crystal; functional; remark; hopping barrier on the upper terrace [eV]; hopping barrier along the step's foot [eV]; barrier for descending the step by a hop, from its upper edge [eV]; Ehrlich-Schwoebel barrier by a hop (descent saddle less terrace saddle) [eV]; barrier for descending the step by exchange, from its upper edge [eV]; Ehrlich-Schwoebel barrier by exchange (descent saddle less terrace saddle) [eV]
one adsorbed Cu atom at an A-type step (square microfacet) of Cu(111) with an alternating Cu–Ru step edge; PBEsol; "the same calculation in r2SCAN+rVV10 missed its lab check on barriers; the added element's arrangement is assumed"; 0.094; 0.450; 0.400; 0.137; 0.145; -0.118